KO₄Se (P-1) was studied in r²SCAN, where its mean electron mass equals 1.62 m_e. Within mBJ+SOC, FPoRb₃ (Pm-3m) is found to have a mean electron mass of 0.30 m_e. Al₄AsInPSb₃ (P1) (P1-type order, 80% pairs of dissimilar atoms) was studied in r²SCAN, where its mean electron mass equals 0.31 m_e. chalcopyrite magnesium germanium diarsenide (under biaxial strain of +2.4% in the (100) plane) was studied in LDA, where its mean electron mass equals 0.05 m_e. Within SG4, C₁₄H₁₄I₆Sn (Cc) (under an applied pressure of 3 GPa) (remark: doubtful: the gap is so narrow that the bands may be inverted) is found to have a mean electron mass of 0.25 m_e. AlGaInS₆Sc (R3) was studied in PBEsol (remark: doubtful), where its mean electron mass equals 0.71 m_e. Cl₂SSb₂SeZn (Cm) was studied in HSE06, where its mean electron mass equals 0.30 m_e. Mg2ZnBN3 (P63/mmc) (-1.5% biaxial strain in the (0001) plane) was studied in HSE06, where its mean electron mass equals 0.29 m_e.